Computed values

Crystal & Symmetry & System & Method & Cleavage energy [J/m²] \\
\hline
SiSe & Cmc2$_1$ & nanosheet, thickness of 3 layers & r2SCAN+D3(BJ) & 0.29 \\
SbSeCl & P2$_1$/m & nanosheet, 1-layer slab & rVV10 & 0.31 \\